Simulation summary

formula & system & theory & remark & segregation energy from its most stable site in bulk MoSi2 (negative if bound) (mean per solute atom) [eV] \\
\hline
Cl at the asymmetric 60° grain boundary (-9 3 4)/(-5 -1 20) in C11b MoSi2 & energetically lowest configuration sampled, 3.32 solute atoms per square nanometre & RPBE & not checked against measurements; the solute changed the boundary's structure; a lower structure may exist & -7.26 \\